Computed values

[DFT (r2SCAN)] Ga₂O₃ (amorphous), Ga atom (bonded to 5 O at 1.87 to 2.03 Å) (the higher in coupling of 2 such), defect-free, quenched sample 7 (remark: such values missed their lab check; a learned potential made the glass): quadrupole interaction constant C_Q of the ⁷¹Ga nucleus = 19.6 MHz, electric-field-gradient (EFG) asymmetry η = 0.41
[HSE06 on r2SCAN geometries] amorphous 1:2:1 indium-gallium-zinc oxide, Ga atom (bonded to 5 O; 3.64 Å from the defect) at an O vacancy (charge 0; the missing O was bonded to 1 In and 2 Ga; nearest metals Ga at 1.6 Å, In at 1.9 Å, Ga at 2.4 Å, Zn at 2.8 Å and In at 3.6 Å) (remark: such values missed their lab check; a learned potential made the glass; the sign means little, as η is near 1): quadrupole interaction constant C_Q of the ⁷¹Ga nucleus = 9.8 MHz
[LAK on r2SCAN geometries] amorphous In-Ga oxide (In:Ga = 1:1), Ga atom (bonded to 5 O; 3.00 Å from the defect) at an O vacancy with one H 2.6 Å away (charge -1; as H on metal; the missing O was bonded to 2 In and 1 Ga; the metals nearest to the vacant site are Ga at 1.6 Å, In at 1.9 Å, In at 2.0 Å, Ga at 3.6 Å and In at 3.7 Å) (remark: such values missed their lab check; a learned potential made the glass; metals trap two of the electrons, and in HSE06 such forms are almost never as stable as charge +1): quadrupole interaction constant C_Q of the ⁷¹Ga nucleus = 10.7 MHz
[LAK on r2SCAN geometries] amorphous ternary oxide containing gallium and zinc in a mole ratio of 5 to 1, Ga atom (bonded to 4 O; to 5 O without the defect; 3.89 Å from the defect) at an O vacancy (charge 0; the missing O was bonded to 2 Ga and 1 Zn; nearest metals Zn at 1.6 Å, Ga at 1.7 Å, Ga at 1.7 Å, Ga at 3.2 Å and Ga at 3.7 Å) (remark: such values missed their lab check; a learned potential made the glass): quadrupole interaction constant C_Q of the ⁷¹Ga nucleus = -20.9 MHz
[DFT (r2SCAN)] amorphous 1:4:1 indium-gallium-zinc oxide, Ga atom (bonded to 4 O at 1.79 to 1.91 Å), defect-free, quenched sample 5 (remark: such values missed their lab check; a learned potential made the glass): quadrupole interaction constant C_Q of the ⁷¹Ga nucleus = -19.1 MHz, electric-field-gradient (EFG) asymmetry η = 0.64
[DFT (r2SCAN)] amorphous In-Ga-Zn oxide (In:Ga:Zn = 1:3:2), Ga atom (bonded to 4 O; 3.69 Å from the defect) at interstitial H (charge -1; as H on metal; nearest metals Zn at 1.8 Å, In at 2.0 Å, Zn at 2.0 Å, Ga at 3.1 Å and Zn at 3.6 Å) (remark: such values missed their lab check; a learned potential made the glass; usually not the lowest form at this charge; includes a lasting rearrangement of the glass): quadrupole interaction constant C_Q of the ⁷¹Ga nucleus = 13.5 MHz, electric-field-gradient (EFG) asymmetry η = 0.67
[HSE06 on r2SCAN geometries] amorphous ternary oxide containing indium and gallium in a mole ratio of 1 to 5, Ga atom (bonded to 4 O at 1.81 to 1.89 Å) (the lower in coupling of 2 such), defect-free, quenched sample 3 (remark: such values missed their lab check; a learned potential made the glass; the sign means little, as η is near 1): quadrupole interaction constant C_Q of the ⁷¹Ga nucleus = -18.8 MHz
[LAK on r2SCAN geometries] amorphous ternary oxide containing gallium and zinc in a mole ratio of 2 to 1, Ga atom (bonded to 4 O; 4.00 Å from the defect) at interstitial H (charge -1; as H on metal; nearest metals Zn at 1.6 Å, Ga at 1.9 Å, Ga at 2.9 Å, Ga at 2.9 Å and Ga at 3.0 Å) (remark: such values missed their lab check; a learned potential made the glass; usually not the lowest form at this charge): quadrupole interaction constant C_Q of the ⁷¹Ga nucleus = 20.6 MHz
[HSE06 on r2SCAN geometries] amorphous 1:1:4 indium-gallium-zinc oxide, Ga atom (bonded to 4 O; 3.60 Å from the defect) at an O vacancy (charge +2; the missing O was bonded to 2 In and 2 Zn; nearest metals Zn at 2.2 Å, Zn at 2.2 Å, Ga at 2.7 Å, In at 2.8 Å and In at 2.9 Å) (remark: such values missed their lab check; a learned potential made the glass): quadrupole interaction constant C_Q of the ⁷¹Ga nucleus = -29.5 MHz
[LAK on r2SCAN geometries] amorphous In-Ga oxide (In:Ga = 1:2), Ga atom (neighbours O at 1.83, 1.87, 1.89 and 2.24 Å; H at 1.72 Å; nearest metal Ga at 2.85 Å; 1.72 Å from the defect) at an O vacancy holding one H (charge -1; as H on metal; the missing O was bonded to 1 In and 3 Ga; nearest metals Ga at 1.7 Å, Ga at 1.9 Å, Ga at 2.2 Å, In at 2.5 Å and Ga at 3.4 Å) (remark: such values missed their lab check; a learned potential made the glass; it may ionize in a larger cell; metals trap two of the electrons, and in HSE06 such forms are almost never as stable as charge +1): quadrupole interaction constant C_Q of the ⁷¹Ga nucleus = -29.1 MHz, electric-field-gradient (EFG) asymmetry η = 0.36
[DFT (r2SCAN)] amorphous ternary oxide containing gallium and zinc in a mole ratio of 1 to 1, Ga atom (bonded to 4 O; 3.10 Å from the defect) at interstitial H (charge +1; as a hydroxyl; nearest metals Zn at 2.4 Å, Zn at 2.5 Å, Zn at 2.5 Å, Ga at 3.0 Å and Zn at 3.0 Å) (remark: such values missed their lab check; a learned potential made the glass): quadrupole interaction constant C_Q of the ⁷¹Ga nucleus = 13.0 MHz, electric-field-gradient (EFG) asymmetry η = 0.79
[LAK on r2SCAN geometries] amorphous ternary oxide containing indium and gallium in a mole ratio of 3 to 1, Ga atom (neighbours O at 1.85, 1.85 and 1.89 Å; H at 1.65 Å; nearest metal In at 3.33 Å; 1.65 Å from the defect) at an O vacancy with one H 3.7 Å away (charge -1; as H on metal; the missing O was bonded to 2 In and 1 Ga; the metals nearest to the vacant site are In at 2.0 Å, In at 2.0 Å, In at 3.4 Å, In at 3.4 Å and In at 3.5 Å) (remark: such values missed their lab check; a learned potential made the glass; metals trap two of the electrons, and in HSE06 such forms are almost never as stable as charge +1): quadrupole interaction constant C_Q of the ⁷¹Ga nucleus = 22.9 MHz, electric-field-gradient (EFG) asymmetry η = 0.58